Relaxed structures from a DFT study of a neutral In atom on Si's site in clean Si(001)-2×1, strained by +3.0% in its plane

They can include metastable forms and reference structures, such as a clean host or a free molecule. Learned potentials proposed many of the starting structures, and made any amorphous part.

A slab (H32InSi223, net moment 3 μB), relaxed in r2SCAN+rVV10 with the first 64 atoms held:
256
Lattice="15.836 0 0 0 15.836 0 0 0 30" pbc="T T F"
H 1.154 1.98 6
H 2.805 1.98 6
H 5.113 1.98 6
H 6.764 1.98 6
H 9.072 1.98 6
H 10.723 1.98 6
H 13.031 1.98 6
H 14.682 1.98 6
H 1.154 5.939 6
H 2.805 5.939 6
H 5.113 5.939 6
H 6.764 5.939 6
H 9.072 5.939 6
H 10.723 5.939 6
H 13.031 5.939 6
H 14.682 5.939 6
H 1.154 9.898 6
H 2.805 9.898 6
H 5.113 9.898 6
H 6.764 9.898 6
H 9.072 9.898 6
H 10.723 9.898 6
H 13.031 9.898 6
H 14.682 9.898 6
H 1.154 13.857 6
H 2.805 13.857 6
H 5.113 13.857 6
H 6.764 13.857 6
H 9.072 13.857 6
H 10.723 13.857 6
H 13.031 13.857 6
H 14.682 13.857 6
Si 0 1.98 6.942
Si 3.959 1.98 6.942
Si 7.918 1.98 6.942
Si 11.877 1.98 6.942
Si 0 5.939 6.942
Si 3.959 5.939 6.942
Si 7.918 5.939 6.942
Si 11.877 5.939 6.942
Si 0 9.898 6.942
Si 3.959 9.898 6.942
Si 7.918 9.898 6.942
Si 11.877 9.898 6.942
Si 0 13.857 6.942
Si 3.959 13.857 6.942
Si 7.918 13.857 6.942
Si 11.877 13.857 6.942
Si 0 0 8.273
Si 3.959 0 8.273
Si 7.918 0 8.273
Si 11.877 0 8.273
Si 0 3.959 8.273
Si 3.959 3.959 8.273
Si 7.918 3.959 8.273
Si 11.877 3.959 8.273
Si 0 7.918 8.273
Si 3.959 7.918 8.273
Si 7.918 7.918 8.273
Si 11.877 7.918 8.273
Si 0 11.877 8.273
Si 3.959 11.877 8.273
Si 7.918 11.877 8.273
Si 11.877 11.877 8.273
Si 5.939 0 9.606
Si 9.896 0 9.599
Si 1.979 3.959 9.597
Si 5.938 3.959 9.606
Si 9.898 3.959 9.599
Si 13.858 3.959 9.604
Si 1.979 7.919 9.597
Si 5.938 7.918 9.606
Si 9.897 7.918 9.6
Si 13.857 7.919 9.604
Si 1.978 11.88 9.594
Si 5.939 11.876 9.606
Si 9.897 11.877 9.599
Si 13.859 11.881 9.6
Si 1.977 15.832 9.594
Si 13.859 15.832 9.6
Si 1.974 1.973 10.914
Si 5.939 1.979 10.937
Si 9.897 1.979 10.925
Si 13.863 1.972 10.925
Si 1.98 5.939 10.924
Si 5.939 5.939 10.939
Si 9.898 5.939 10.926
Si 13.857 5.939 10.935
Si 1.975 9.903 10.917
Si 5.939 9.898 10.939
Si 9.897 9.899 10.927
Si 13.863 9.905 10.926
Si 1.979 13.856 10.924
Si 5.938 13.856 10.938
Si 9.896 13.856 10.926
Si 13.856 13.856 10.936
Si 3.94 1.969 12.243
Si 11.881 1.969 12.242
Si 3.943 9.906 12.248
Si 11.882 9.91 12.244
Si 0.008 1.978 12.255
Si 7.925 1.985 12.265
Si 0.008 5.94 12.26
Si 3.95 5.939 12.259
Si 7.925 5.938 12.263
Si 11.872 5.94 12.258
Si 0.007 9.9 12.257
Si 7.925 9.892 12.268
Si 0.007 13.856 12.259
Si 3.95 13.856 12.26
Si 7.923 13.855 12.263
Si 11.869 13.856 12.26
Si 0.012 0 13.586
Si 3.948 0 13.586
Si 7.928 0.002 13.59
Si 11.868 0 13.586
Si 3.933 3.942 13.567
Si 11.877 3.94 13.563
Si 0.009 3.957 13.586
Si 7.927 3.964 13.599
Si 0.013 7.922 13.588
Si 3.941 7.933 13.574
Si 7.933 7.911 13.601
Si 11.881 7.939 13.567
Si 0.007 11.878 13.59
Si 3.943 11.878 13.589
Si 7.922 11.874 13.594
Si 11.865 11.878 13.589
Si 1.98 0.002 14.942
Si 5.937 0.002 14.894
Si 9.899 0.003 14.942
Si 13.859 0.001 14.891
Si 1.976 3.962 14.94
Si 5.909 3.951 14.873
Si 9.927 3.955 14.918
Si 13.855 3.961 14.887
Si 1.981 7.921 14.941
Si 5.922 7.919 14.882
Si 9.932 7.923 14.922
Si 13.86 7.921 14.892
Si 1.974 11.879 14.945
Si 5.929 11.872 14.901
Si 9.893 11.873 14.944
Si 13.854 11.878 14.898
Si 5.805 5.929 16.148
Si 5.932 1.981 16.213
Si 13.857 1.982 16.205
Si 10.034 5.936 16.209
Si 13.884 5.939 16.214
Si 5.934 9.889 16.221
Si 13.854 9.898 16.217
Si 5.933 13.858 16.214
Si 13.856 13.861 16.214
Si 1.976 1.983 16.28
Si 9.894 1.985 16.28
Si 1.958 5.942 16.286
Si 1.977 9.899 16.284
Si 9.891 9.893 16.285
Si 1.977 13.86 16.285
Si 9.893 13.856 16.28
Si 7.874 1.931 17.583
Si 3.991 1.981 17.577
Si 11.914 1.979 17.565
Si 15.795 1.987 17.572
Si 3.954 5.944 17.57
In 7.903 5.945 17.606
Si 11.958 5.943 17.562
Si 15.801 5.944 17.575
Si 3.99 9.897 17.582
Si 7.875 9.942 17.593
Si 11.906 9.902 17.576
Si 15.798 9.899 17.58
Si 3.992 13.861 17.582
Si 7.876 13.852 17.578
Si 11.91 13.858 17.573
Si 15.797 13.865 17.582
Si 3.981 0.008 18.913
Si 11.908 0.005 18.896
Si 15.771 0.017 18.908
Si 4.014 3.963 18.9
Si 11.943 3.955 18.895
Si 15.799 3.964 18.903
Si 3.988 7.919 18.917
Si 11.898 7.922 18.903
Si 15.77 7.917 18.913
Si 4.021 11.88 18.906
Si 7.873 11.901 18.91
Si 11.933 11.883 18.905
Si 15.801 11.881 18.905
Si 7.843 15.807 18.898
Si 7.87 3.792 19.007
Si 7.835 8.072 19.009
Si 1.951 0.008 20.144
Si 9.931 3.919 20.139
Si 1.995 3.96 20.124
Si 1.955 7.924 20.145
Si 2 11.881 20.119
Si 9.908 11.875 20.127
Si 9.872 15.827 20.11
Si 9.879 7.948 20.159
Si 13.828 0.014 20.337
Si 13.872 3.969 20.339
Si 13.823 7.927 20.338
Si 13.871 11.882 20.338
Si 5.91 15.831 20.346
Si 5.93 3.937 20.369
Si 5.899 7.972 20.383
Si 5.945 11.88 20.359
Si 1.956 2.002 21.434
Si 1.956 5.924 21.427
Si 9.892 5.926 21.394
Si 1.979 9.912 21.423
Si 1.968 13.854 21.415
Si 9.882 13.855 21.401
Si 9.914 1.925 21.455
Si 9.909 9.922 21.461
Si 5.897 1.969 21.728
Si 13.856 1.993 21.717
Si 13.837 5.95 21.713
Si 5.949 5.953 21.705
Si 13.876 9.907 21.716
Si 5.89 13.862 21.731
Si 13.876 13.867 21.699
Si 5.888 9.923 21.774
Si 0.096 1.896 22.928
Si 3.834 1.982 22.943
Si 7.993 1.978 22.916
Si 11.742 5.848 22.912
Si 3.86 5.943 22.906
Si 0.086 6.04 22.919
Si 8.036 6.034 22.916
Si 0.123 9.82 22.928
Si 8.017 9.83 22.928
Si 11.799 9.962 22.934
Si 0.113 13.949 22.924
Si 8.002 13.909 22.896
Si 11.776 13.862 22.87
Si 11.798 2.133 22.974
Si 3.803 10.036 22.973
Si 3.8 13.755 22.951
Si 8.945 3.996 23.637
Si 10.865 7.914 23.606
Si 2.918 7.966 23.629
Si 0.983 11.889 23.637
Si 10.988 0.081 23.676
Si 2.894 15.801 23.652
Si 0.773 3.971 23.754
Si 8.753 11.883 23.795
Si 8.695 0.03 24.037
Si 3.116 3.976 23.993
Si 11.05 11.922 24.006
Si 8.645 7.928 24.22
Si 0.666 0 24.288
Si 11.175 3.997 24.319
Si 0.692 7.925 24.274
Si 3.197 11.899 24.336

A slab (H32InSi223, net moment 3 μB), relaxed in r2SCAN+rVV10 with the first 64 atoms held:
256
Lattice="15.836 0 0 0 15.836 0 0 0 30" pbc="T T F"
H 1.154 1.98 6
H 2.805 1.98 6
H 5.113 1.98 6
H 6.764 1.98 6
H 9.072 1.98 6
H 10.723 1.98 6
H 13.031 1.98 6
H 14.682 1.98 6
H 1.154 5.939 6
H 2.805 5.939 6
H 5.113 5.939 6
H 6.764 5.939 6
H 9.072 5.939 6
H 10.723 5.939 6
H 13.031 5.939 6
H 14.682 5.939 6
H 1.154 9.898 6
H 2.805 9.898 6
H 5.113 9.898 6
H 6.764 9.898 6
H 9.072 9.898 6
H 10.723 9.898 6
H 13.031 9.898 6
H 14.682 9.898 6
H 1.154 13.857 6
H 2.805 13.857 6
H 5.113 13.857 6
H 6.764 13.857 6
H 9.072 13.857 6
H 10.723 13.857 6
H 13.031 13.857 6
H 14.682 13.857 6
Si 0 1.98 6.942
Si 3.959 1.98 6.942
Si 7.918 1.98 6.942
Si 11.877 1.98 6.942
Si 0 5.939 6.942
Si 3.959 5.939 6.942
Si 7.918 5.939 6.942
Si 11.877 5.939 6.942
Si 0 9.898 6.942
Si 3.959 9.898 6.942
Si 7.918 9.898 6.942
Si 11.877 9.898 6.942
Si 0 13.857 6.942
Si 3.959 13.857 6.942
Si 7.918 13.857 6.942
Si 11.877 13.857 6.942
Si 0 0 8.273
Si 3.959 0 8.273
Si 7.918 0 8.273
Si 11.877 0 8.273
Si 0 3.959 8.273
Si 3.959 3.959 8.273
Si 7.918 3.959 8.273
Si 11.877 3.959 8.273
Si 0 7.918 8.273
Si 3.959 7.918 8.273
Si 7.918 7.918 8.273
Si 11.877 7.918 8.273
Si 0 11.877 8.273
Si 3.959 11.877 8.273
Si 7.918 11.877 8.273
Si 11.877 11.877 8.273
Si 1.98 0 9.598
Si 5.937 0 9.605
Si 9.9 -0.001 9.598
Si 13.857 0 9.605
Si 5.928 3.948 9.594
Si 9.906 3.949 9.589
Si 1.98 3.959 9.598
Si 13.856 3.96 9.606
Si 1.98 7.919 9.6
Si 5.943 7.919 9.613
Si 9.893 7.918 9.607
Si 13.856 7.918 9.607
Si 1.98 11.878 9.598
Si 5.928 11.889 9.594
Si 9.906 11.886 9.59
Si 13.856 11.877 9.606
Si 1.981 1.979 10.924
Si 5.94 1.977 10.939
Si 9.9 1.976 10.927
Si 13.859 1.979 10.937
Si 1.98 5.938 10.926
Si 5.931 5.916 10.922
Si 9.903 5.918 10.915
Si 13.855 5.938 10.94
Si 1.98 9.9 10.927
Si 5.932 9.922 10.922
Si 9.903 9.917 10.917
Si 13.855 9.898 10.94
Si 1.981 13.857 10.925
Si 5.941 13.86 10.939
Si 9.9 13.859 10.928
Si 13.858 13.857 10.937
Si 7.919 5.793 12.196
Si 7.918 10.045 12.197
Si 7.928 1.949 12.265
Si 0.01 1.979 12.26
Si 3.953 1.979 12.26
Si 11.873 1.978 12.261
Si 0.008 5.939 12.261
Si 3.951 5.937 12.262
Si 11.869 5.94 12.266
Si 0.007 9.898 12.262
Si 3.952 9.902 12.263
Si 11.869 9.899 12.268
Si 0.009 13.857 12.261
Si 3.953 13.859 12.261
Si 7.928 13.887 12.266
Si 11.873 13.858 12.262
Si 0.012 0 13.59
Si 3.949 0.001 13.59
Si 7.931 0 13.596
Si 11.868 0 13.591
Si 7.936 3.907 13.583
Si 0.017 3.958 13.589
Si 3.951 3.957 13.59
Si 11.875 3.958 13.59
Si 0.011 7.919 13.593
Si 3.892 7.919 13.597
In 7.947 7.917 13.606
Si 11.919 7.919 13.606
Si 0.014 11.878 13.592
Si 3.953 11.881 13.593
Si 7.938 11.93 13.586
Si 11.875 11.88 13.594
Si 1.98 0 14.944
Si 5.937 0.001 14.897
Si 9.902 0.001 14.949
Si 13.857 0 14.895
Si 1.985 3.957 14.943
Si 5.944 3.957 14.892
Si 9.909 3.961 14.943
Si 13.866 3.958 14.894
Si 1.948 7.92 14.946
Si 13.886 7.92 14.898
Si 1.984 11.88 14.943
Si 5.946 11.881 14.896
Si 9.91 11.877 14.948
Si 13.864 11.879 14.902
Si 5.779 7.919 14.969
Si 10.053 7.921 15.033
Si 5.942 1.98 16.215
Si 13.861 1.979 16.212
Si 5.926 5.928 16.228
Si 13.865 5.936 16.214
Si 5.928 9.907 16.231
Si 13.866 9.899 16.222
Si 5.943 13.86 16.217
Si 13.862 13.86 16.219
Si 1.983 1.979 16.284
Si 9.908 1.983 16.285
Si 1.983 5.936 16.285
Si 9.94 5.928 16.308
Si 1.984 9.903 16.286
Si 9.94 9.909 16.313
Si 1.984 13.857 16.285
Si 9.908 13.857 16.289
Si 4 1.977 17.58
Si 7.888 1.984 17.575
Si 11.926 1.983 17.582
Si 15.802 1.978 17.575
Si 3.99 5.924 17.595
Si 7.893 5.946 17.565
Si 11.941 5.916 17.602
Si 15.803 5.936 17.577
Si 3.991 9.919 17.595
Si 7.894 9.89 17.57
Si 11.939 9.917 17.611
Si 15.806 9.905 17.583
Si 4.001 13.856 17.579
Si 7.888 13.859 17.579
Si 11.923 13.863 17.59
Si 15.805 13.86 17.581
Si 7.897 0.007 18.909
Si 11.951 0.011 18.914
Si 15.81 0.002 18.909
Si 3.99 3.947 18.921
Si 11.935 3.947 18.929
Si 7.863 3.966 18.897
Si 15.767 3.955 18.903
Si 4.034 7.923 18.899
Si 7.899 7.913 18.907
Si 11.955 7.909 18.911
Si 15.813 7.918 18.903
Si 3.994 11.89 18.925
Si 7.856 11.874 18.899
Si 11.933 11.892 18.93
Si 15.781 11.884 18.914
Si 4.03 15.833 18.905
Si 2.009 0.007 20.126
Si 9.929 0.006 20.138
Si 1.948 3.952 20.119
Si 9.886 3.959 20.121
Si 2.011 7.912 20.119
Si 9.932 7.914 20.135
Si 1.964 11.886 20.137
Si 9.879 11.879 20.114
Si 5.93 3.961 20.341
Si 5.968 7.925 20.335
Si 13.891 7.914 20.346
Si 5.966 15.832 20.339
Si 13.89 0.008 20.351
Si 13.853 3.952 20.367
Si 5.928 11.878 20.354
Si 13.855 11.888 20.365
Si 1.978 1.98 21.415
Si 9.922 1.999 21.427
Si 1.982 5.931 21.402
Si 9.924 5.921 21.425
Si 2.007 9.898 21.411
Si 9.908 9.904 21.407
Si 2.002 13.863 21.425
Si 9.905 13.852 21.411
Si 5.931 1.976 21.706
Si 13.884 1.976 21.74
Si 5.926 5.947 21.704
Si 13.884 5.941 21.73
Si 5.96 9.893 21.726
Si 13.848 9.894 21.718
Si 5.964 13.863 21.728
Si 13.848 13.87 21.729
Si 3.845 1.909 22.921
Si 11.786 1.884 22.927
Si 8.018 1.988 22.905
Si 0.141 5.83 22.939
Si 8.016 5.937 22.9
Si 3.839 6.023 22.917
Si 11.789 6.038 22.924
Si 3.858 9.799 22.915
Si 11.756 9.811 22.925
Si 0.117 9.913 22.896
Si 8.058 10.005 22.924
Si 8.058 13.756 22.93
Si 0.112 13.856 22.91
Si 3.865 13.95 22.921
Si 11.753 13.952 22.931
Si 0.137 2.096 22.955
Si 1.036 0.051 23.647
Si 2.953 3.965 23.631
Si 1.049 7.879 23.625
Si 8.956 7.955 23.621
Si 10.879 11.88 23.617
Si 8.957 15.806 23.626
Si 11.084 3.963 23.718
Si 3.166 11.876 23.764
Si 0.875 11.881 23.947
Si 8.748 3.964 23.977
Si 3.268 0.014 24.244
Si 11.181 0.003 24.294
Si 0.728 3.968 24.324
Si 3.269 7.91 24.262
Si 11.182 7.922 24.285
Si 8.655 11.878 24.287

A slab (H32InSi223, net moment 3 μB), relaxed in r2SCAN+rVV10 with the first 64 atoms held:
256
Lattice="15.836 0 0 0 15.836 0 0 0 30" pbc="T T F"
H 1.154 1.98 6
H 2.805 1.98 6
H 5.113 1.98 6
H 6.764 1.98 6
H 9.072 1.98 6
H 10.723 1.98 6
H 13.031 1.98 6
H 14.682 1.98 6
H 1.154 5.939 6
H 2.805 5.939 6
H 5.113 5.939 6
H 6.764 5.939 6
H 9.072 5.939 6
H 10.723 5.939 6
H 13.031 5.939 6
H 14.682 5.939 6
H 1.154 9.898 6
H 2.805 9.898 6
H 5.113 9.898 6
H 6.764 9.898 6
H 9.072 9.898 6
H 10.723 9.898 6
H 13.031 9.898 6
H 14.682 9.898 6
H 1.154 13.857 6
H 2.805 13.857 6
H 5.113 13.857 6
H 6.764 13.857 6
H 9.072 13.857 6
H 10.723 13.857 6
H 13.031 13.857 6
H 14.682 13.857 6
Si 0 1.98 6.942
Si 3.959 1.98 6.942
Si 7.918 1.98 6.942
Si 11.877 1.98 6.942
Si 0 5.939 6.942
Si 3.959 5.939 6.942
Si 7.918 5.939 6.942
Si 11.877 5.939 6.942
Si 0 9.898 6.942
Si 3.959 9.898 6.942
Si 7.918 9.898 6.942
Si 11.877 9.898 6.942
Si 0 13.857 6.942
Si 3.959 13.857 6.942
Si 7.918 13.857 6.942
Si 11.877 13.857 6.942
Si 0 0 8.273
Si 3.959 0 8.273
Si 7.918 0 8.273
Si 11.877 0 8.273
Si 0 3.959 8.273
Si 3.959 3.959 8.273
Si 7.918 3.959 8.273
Si 11.877 3.959 8.273
Si 0 7.918 8.273
Si 3.959 7.918 8.273
Si 7.918 7.918 8.273
Si 11.877 7.918 8.273
Si 0 11.877 8.273
Si 3.959 11.877 8.273
Si 7.918 11.877 8.273
Si 11.877 11.877 8.273
Si 1.98 0 9.598
Si 5.937 0.001 9.605
Si 9.899 0 9.598
Si 13.857 0 9.605
Si 5.929 3.948 9.594
Si 9.907 3.949 9.59
Si 1.98 3.959 9.599
Si 13.856 3.96 9.606
Si 1.98 7.918 9.6
Si 5.943 7.918 9.613
Si 9.892 7.918 9.607
Si 13.856 7.918 9.607
Si 1.98 11.878 9.598
Si 5.929 11.888 9.594
Si 9.906 11.886 9.59
Si 13.856 11.876 9.606
Si 1.981 1.979 10.925
Si 5.94 1.977 10.939
Si 9.9 1.977 10.927
Si 13.858 1.979 10.937
Si 1.98 5.938 10.927
Si 5.931 5.916 10.923
Si 9.903 5.918 10.915
Si 13.855 5.938 10.94
Si 1.98 9.899 10.926
Si 5.931 9.921 10.923
Si 9.903 9.916 10.917
Si 13.855 9.898 10.94
Si 1.981 13.858 10.925
Si 5.94 13.86 10.939
Si 9.9 13.859 10.927
Si 13.858 13.856 10.937
Si 7.918 5.792 12.197
Si 7.918 10.045 12.197
Si 7.928 1.949 12.265
Si 0.009 1.979 12.26
Si 3.953 1.978 12.26
Si 11.873 1.979 12.261
Si 0.008 5.939 12.262
Si 3.951 5.937 12.263
Si 11.87 5.94 12.266
Si 0.008 9.897 12.262
Si 3.951 9.901 12.262
Si 11.869 9.897 12.267
Si 0.009 13.857 12.26
Si 3.953 13.859 12.26
Si 7.928 13.887 12.265
Si 11.873 13.858 12.261
Si 0.013 0 13.589
Si 3.954 0.001 13.591
Si 7.935 0 13.595
Si 11.872 0 13.59
Si 7.932 3.906 13.585
Si 0.011 3.958 13.59
Si 3.946 3.957 13.59
Si 11.87 3.958 13.59
Si 0.017 7.918 13.593
Si 3.897 7.919 13.599
In 7.957 7.918 13.607
Si 11.927 7.918 13.608
Si 0.011 11.878 13.59
Si 3.946 11.881 13.589
Si 7.932 11.93 13.585
Si 11.87 11.879 13.591
Si 1.984 0 14.94
Si 5.945 0.001 14.899
Si 9.907 0 14.946
Si 13.861 0 14.897
Si 1.979 3.957 14.944
Si 5.937 3.957 14.892
Si 9.904 3.961 14.945
Si 13.858 3.958 14.896
Si 1.955 7.918 14.948
Si 13.895 7.919 14.9
Si 1.979 11.88 14.944
Si 5.936 11.881 14.892
Si 9.903 11.876 14.946
Si 13.858 11.878 14.896
Si 5.788 7.92 14.969
Si 10.063 7.919 15.036
Si 5.941 1.982 16.216
Si 13.858 1.981 16.214
Si 5.926 5.927 16.229
Si 13.869 5.935 16.219
Si 5.927 9.912 16.23
Si 13.87 9.902 16.219
Si 5.941 13.856 16.216
Si 13.858 13.856 16.215
Si 1.981 1.976 16.282
Si 9.907 1.98 16.285
Si 1.985 5.935 16.288
Si 9.941 5.928 16.313
Si 1.986 9.902 16.287
Si 9.942 9.91 16.313
Si 1.981 13.86 16.282
Si 9.907 13.856 16.285
Si 3.997 1.975 17.577
Si 7.888 1.983 17.575
Si 11.92 1.978 17.586
Si 15.801 1.977 17.573
Si 3.994 5.92 17.596
Si 7.892 5.945 17.568
Si 11.945 5.917 17.606
Si 15.808 5.932 17.584
Si 3.993 9.916 17.597
Si 7.893 9.893 17.568
Si 11.944 9.921 17.606
Si 15.808 9.905 17.584
Si 3.996 13.861 17.578
Si 7.888 13.855 17.576
Si 11.92 13.859 17.586
Si 15.801 13.86 17.574
Si 3.994 0.001 18.912
Si 7.854 0.001 18.899
Si 11.917 0 18.914
Si 15.764 0.001 18.901
Si 4.022 3.941 18.917
Si 11.963 3.946 18.932
Si 15.811 3.948 18.91
Si 7.897 3.965 18.903
Si 4.004 7.918 18.902
Si 7.863 7.919 18.901
Si 11.93 7.919 18.907
Si 15.786 7.918 18.905
Si 4.022 11.895 18.918
Si 7.898 11.872 18.904
Si 11.964 11.891 18.933
Si 15.813 11.889 18.911
Si 1.949 0.002 20.112
Si 9.875 0.001 20.114
Si 2.003 3.939 20.135
Si 9.928 3.959 20.138
Si 1.974 7.918 20.124
Si 9.892 7.919 20.114
Si 2.003 11.897 20.137
Si 9.929 11.88 20.138
Si 5.925 0.001 20.347
Si 5.968 3.944 20.336
Si 5.928 7.918 20.344
Si 13.855 7.918 20.349
Si 5.968 11.892 20.337
Si 13.842 0.001 20.357
Si 13.899 3.934 20.359
Si 13.898 11.902 20.36
Si 1.979 1.964 21.421
Si 9.903 1.972 21.413
Si 2.005 5.937 21.408
Si 9.924 5.957 21.418
Si 2.006 9.898 21.411
Si 9.925 9.881 21.418
Si 1.982 13.876 21.42
Si 9.905 13.867 21.414
Si 5.955 1.975 21.728
Si 13.87 1.966 21.749
Si 5.931 5.922 21.701
Si 13.865 5.926 21.709
Si 5.933 9.914 21.701
Si 13.866 9.911 21.709
Si 5.957 13.862 21.727
Si 13.872 13.87 21.748
Si 8.052 1.872 22.931
Si 3.852 2.054 22.923
Si 11.76 2.061 22.926
Si 3.849 5.831 22.916
Si 11.783 5.84 22.921
Si 0.124 5.948 22.892
Si 8.02 5.942 22.893
Si 0.123 9.888 22.894
Si 8.022 9.895 22.893
Si 3.852 10.001 22.917
Si 11.783 9.996 22.92
Si 3.854 13.786 22.921
Si 11.762 13.777 22.927
Si 8.053 13.966 22.931
Si 0.131 1.86 22.957
Si 0.133 13.98 22.955
Si 2.966 0.001 23.639
Si 10.877 0.001 23.626
Si 1.046 3.908 23.622
Si 8.957 3.923 23.617
Si 1.042 11.929 23.623
Si 8.957 11.914 23.616
Si 3.161 7.916 23.742
Si 11.1 7.918 23.741
Si 0.875 7.918 23.945
Si 8.755 7.918 23.964
Si 3.263 11.896 24.249
Si 0.738 0.001 24.328
Si 8.652 0.001 24.293
Si 3.266 3.941 24.261
Si 11.181 3.953 24.275
Si 11.182 11.884 24.273
